Computed values

* orthorhombic ZnHgBa₄As₄ (I222, no. 23): r2SCAN+rVV10 formation energy per atom -1.10 eV/atom
* tetragonal GaTa₇ (P4/mmm, no. 123): DFT (r2SCAN) average volume per atom 17.6 Å3/atom